DFT results

Task: estimate the AM05 result for antiperovskite Mn₃CuN (remark: not the ground state).
Answer: DOS near E_F (about ±0.2 eV) 0.853 states/eV per atom, spin polarization P close to the Fermi level 6.54 % and largest local spin magnetic moment μ_spin 3.004 μB
When Mn3CuN (tetragonal, P4/mmm) is measured, the ordered moment is 1.12 μB (for Mn, Mn III site, approximate).

Q: What does PBEsol give for trigonal CaMg₅P₄ [P-3m1, #164]?
A: The Debye temperature from elastic constants is 473.9 K.

Q: What does LDA give for hexagonal AgSrCO₃F [P-6m2, #187]?
A: The lowest ω_opt(Γ) (< 0 if imaginary) is -129.5 cm-1.

Q: What does M08-HX give for tetragonal CsCd₄As₃ [P4/mmm, #123]?
A: The theoretical E_g (direct) is 2.723 eV.